Computed values

HeLu12N6 (P-6m2)
functional: r²SCAN
ΔH$_{f}$: -1.16 eV atom⁻¹

O3-sodium cobalt oxide (R$\bar{3}$m)
functional: r2SCAN+U
ΔH$_{f}$: -1.53 eV atom⁻¹

MoTe (P63/m)
functional: r²SCAN
ΔH$_{f}$: -0.28 eV atom⁻¹

intermetallic Ti$_{2}$V$_{2}$WCd$_{3}$ (P4/mmm)
functional: r²SCAN
ΔH$_{f}$: -0.02 eV atom⁻¹

Hg$_{2}$Ta$_{2}$O$_{7}$ (mercury tantalum oxide) (C2/c)
functional: r²SCAN
ΔH$_{f}$: -2.13 eV atom⁻¹

intermetallic Dy$_{2}$Ir$_{3}$Ga$_{9}$ (Cmcm)
functional: r²SCAN
ΔH$_{f}$: -0.75 eV atom⁻¹

Sr$_{3}$Mg$_{4}$Be$_{2}$N$_{6}$ (strontium magnesium beryllium nitride) (C2/m)
functional: r²SCAN
ΔH$_{f}$: -0.83 eV atom⁻¹

FeGaSi (iron gallium silicide) (Pmmm)
functional: r2SCAN+rVV10
ΔH$_{f}$: -0.06 eV atom⁻¹

niobyl phosphate (P2$_{1}$2$_{1}$2$_{1}$)
functional: r2SCAN+rVV10
ΔH$_{f}$: -2.72 eV atom⁻¹

TaS$_{2}$Cl$_{2}$ (P$\bar{1}$)
functional: r²SCAN
ΔH$_{f}$: -1.19 eV atom⁻¹

ScTiN (scandium titanium nitride) (C2/m)
functional: r²SCAN
ΔH$_{f}$: -1.40 eV atom⁻¹

NbSb$_{2}$O$_{5}$Cl (P$\bar{1}$)
functional: r2SCAN+D4
ΔH$_{f}$: -1.96 eV atom⁻¹